Calculated properties

| Formula | Symmetry | System | measured | Method | Remark | Result |
|---|---|---|---|---|---|---|
| Ta₃NbC₂N₂ | P3m1 | neutral point defect V_N (next to 4 Ta), 32-atom cell | - | r²SCAN | - | density of states within about 0.4 eV of the Fermi level 0.449 states/eV per atom |
| SrCaPdGa | C2 | - | - | HSE06 | - | density of states within about 0.4 eV of the Fermi level 0.492 states/eV per atom |
| Nb₃Ir | Pm-3n | point defect Li_Ir, 1 in 8 | - | vdW-DF2 | - | density of states within about 0.4 eV of the Fermi level 0.863 states/eV per atom |
| GeSi₇C₇Sn | Cm | neutral point defect Sn_Si (site 2 of 7), 48-atom cell | - | PBEsol | doubtful: the cell isn't fully relaxed | density of states within about 0.4 eV of the Fermi level 0.079 states/eV per atom |
| Nb₄Sn₈S₁₂Se₁₁Cl | P3m1 | - | - | rVV10 | - | density of states within about 0.4 eV of the Fermi level 0.260 states/eV per atom |
| K₂ScRuO₆ | Fm-3m | - | - | mBEEF | - | density of states within about 0.4 eV of the Fermi level 0.415 states/eV per atom |
| YRh3B2 | P6/mmm | S substituting for B, 1 in 12 | - | PBEsol | - | density of states within about 0.4 eV of the Fermi level 0.359 states/eV per atom |
| TiAlO3 | Pnma | - | - | WC | - | density of states within about 0.4 eV of the Fermi level 0.428 states/eV per atom; spin polarisation near the Fermi level 97.66 %; largest spin moment on one atom 0.914 μB |
| Rh₃NiAl₆ | P3m1 | neutral point defect V_Rh (site 2 of 3), 30-atom cell | - | AM05 | - | density of states within about 0.4 eV of the Fermi level 0.450 states/eV per atom |
| NiAs-type PtSn | - | point defect Ge_Sn, 6.25% Ge | - | HSE06 | - | density of states within about 0.4 eV of the Fermi level 0.279 states/eV per atom |
| Mg₂Pd₉In | P4/mmm | neutral point defect V_Mg, 24-atom cell | - | HSE06 | - | density of states within about 0.4 eV of the Fermi level 0.643 states/eV per atom |
| L12 Pt₃Ag | - | point defect Au_Pt, 1 in 24 | - | HSE06 | - | density of states within about 0.4 eV of the Fermi level 0.628 states/eV per atom |
| L21 VNi₂Ga | - | point defect W_V, 1 in 8 | - | r²SCAN+SOC | - | density of states within about 0.4 eV of the Fermi level 0.827 states/eV per atom |
| orthorhombic RuB₂ | - | point defect W_Ru, 1 in 8 | - | PBEsol | - | density of states within about 0.4 eV of the Fermi level 0.205 states/eV per atom |
| La₄Ga₃Tl | Pmm2 | - | - | GAM | - | density of states within about 0.4 eV of the Fermi level 1.499 states/eV per atom |
| PtSi₂ | Fm-3m | - | - | LDA | - | density of states within about 0.4 eV of the Fermi level 0.336 states/eV per atom |
| tetragonal SrRuO₃ | I4/mcm | - | SrRuO3 (perovskite, Pnma): ordered moment = 1.4 μB (for Ru, neutron diffraction) | vdW-DF-cx | - | density of states within about 0.4 eV of the Fermi level 0.578 states/eV per atom; spin polarisation near the Fermi level -14.64 %; largest spin moment on one atom 1.106 μB |
| CoAg₂Cu | Cm | point defect Zn_Cu, 1 in 9 | - | PBEsol | - | density of states within about 0.4 eV of the Fermi level 0.724 states/eV per atom; spin polarisation near the Fermi level -58.35 %; net spin moment of the cell 14.54 μB; largest spin moment on one atom 1.736 μB |
| VMo₄ | R-3m | point defect Zr_V, 1 in 7 | - | r²SCAN+SOC | - | density of states within about 0.4 eV of the Fermi level 0.523 states/eV per atom |
| AuSe6Br2 | P-1 | neutral Au interstitial, 27-atom cell | - | HSE06+D3(BJ) | doubtful: the average over energy may be far from the value at the Fermi level itself, and can even change the other way | density of states within about 0.4 eV of the Fermi level 0.210 states/eV per atom |
| Sc₇In | Fm-3m | point defect Hf_Sc (next to 2 In and 10 Sc), 1 in 28 | - | HSE06 | doubtful: the average over energy may be far from the value at the Fermi level itself, and can even change the other way | density of states within about 0.4 eV of the Fermi level 0.890 states/eV per atom |
| Hf₂VPd₂Ni₂As₄ | Pm | point defect In_Pd (10-fold site), 1 in 6 | - | PBEsol | - | density of states within about 0.4 eV of the Fermi level 0.516 states/eV per atom; spin polarisation near the Fermi level 20.40 %; net spin moment of the cell 3.488 μB; largest spin moment on one atom 1.375 μB |
| Hf₃O | P6₃22 | point defect F_O, 1 in 6 | - | HISS | - | density of states within about 0.4 eV of the Fermi level 0.363 states/eV per atom |
| Ba₂CuN₂ | I4/mmm | point defect Rb_Ba, 1 in 10 | - | r²SCAN+SOC | - | density of states within about 0.4 eV of the Fermi level 0.613 states/eV per atom |
| Au6Ag2Zn3 | C2/m | - | - | PBEsol | - | density of states within about 0.4 eV of the Fermi level 0.254 states/eV per atom |
| CaPt₂Ga₂ | P4/nmm | - | - | rMS-RPBEl | - | density of states within about 0.4 eV of the Fermi level 0.412 states/eV per atom |
| V2AlC MAX phase | P63/mmc | Sb substituting for Al, 1 in 8 | - | rev-vdW-DF2 | - | density of states within about 0.4 eV of the Fermi level 0.596 states/eV per atom |
| Pd₇Ag | Fm-3m | - | - | PBEsol | - | density of states within about 0.4 eV of the Fermi level 1.364 states/eV per atom |
| Mo₅Ge₃C | P6₃/mcm | neutral point defect V_C, 36-atom cell | - | TM | - | density of states within about 0.4 eV of the Fermi level 0.811 states/eV per atom |
| Ba₂SrPd₄Sn₃ | P-4m2 | neutral point defect V_Pd (site 2 of 3), 30-atom cell | - | r²SCAN | - | density of states within about 0.4 eV of the Fermi level 0.584 states/eV per atom |
| TaPtGe | Pnma | - | - | BLYP | - | density of states within about 0.4 eV of the Fermi level 0.524 states/eV per atom |
| ZrNi3Ge2 | P63/mmc | Ti substituting for Zr, 1 in 6 | - | r²SCAN+SOC | - | density of states within about 0.4 eV of the Fermi level 0.624 states/eV per atom |